Simulation summary

formula & space group & theory & result \\
\hline
cubic ScRuPdAl & F-43m & DFT (r2SCAN) & mean Bader basin volume V_Bader of Sc 9.4 Å3; mean Bader basin volume V_Bader of Ru 22.3 Å3; mean Bader basin volume V_Bader of Pd 20.9 Å3; mean Bader basin volume V_Bader of Al 7.9 Å3 \\
tetragonal RuZn4 & I4/m & DFT (r2SCAN) & mean Bader basin volume V_Bader of Ru 17.8 Å3; mean Bader basin volume V_Bader of Zn 12.6 Å3 \\
tetragonal CaHfTaIr2 & I-4m2 & DFT (r2SCAN) & mean Bader basin volume V_Bader of Ca 14.0 Å3; mean Bader basin volume V_Bader of Hf 14.8 Å3; mean Bader basin volume V_Bader of Ta 17.2 Å3; mean Bader basin volume V_Bader of Ir 30.0 Å3 \\
monoclinic PbAmI4 & C2/m & r2SCAN+rVV10 & mean Bader basin volume V_Bader of Pb 26.8 Å3; mean Bader basin volume V_Bader of Am 25.2 Å3; mean Bader basin volume V_Bader of I 50.4 Å3 \\
Cu8In3Sn & P3m1 & DFT (r2SCAN) & mean Bader basin volume V_Bader of Cu 13.1 Å3; mean Bader basin volume V_Bader of In 17.8 Å3; mean Bader basin volume V_Bader of Sn 19.8 Å3 \\
monoclinic Ba2OsN4 & P21/m & DFT (r2SCAN) & mean Bader basin volume V_Bader of Ba 25.8 Å3; mean Bader basin volume V_Bader of Os 13.1 Å3; mean Bader basin volume V_Bader of N 18.7 Å3 \\
tetragonal SrRh4As2 & P42/mnm & DFT (r2SCAN) & mean Bader basin volume V_Bader of Sr 16.5 Å3; mean Bader basin volume V_Bader of Rh 16.8 Å3; mean Bader basin volume V_Bader of As 16.9 Å3 \\
Ba8PdGa2 & C2/m & DFT (r2SCAN) & mean Bader basin volume V_Bader of Ba 39.1 Å3; mean Bader basin volume V_Bader of Pd 51.9 Å3; mean Bader basin volume V_Bader of Ga 52.5 Å3 \\